We ran r²SCAN+rVV10 on L12 NbRh3(111) on top of titanium disilicide (001) (Fddd) and found that its work per unit area to separate the interface into two free surfaces is 5.06 J m-2, its closest atomic contact across the interface is 2.41 angstrom and its contact potential difference V_CPD is 1.39 eV.
We ran r²SCAN+rVV10 on chalcopyrite CaGeN2(101) on top of monoclinic SrGa4O7(100) and found that its work per unit area to separate the interface into two free surfaces is 2.96 J m-2, its closest atomic contact across the interface is 1.82 angstrom and its potential step due to the interface dipole is -3.04 eV.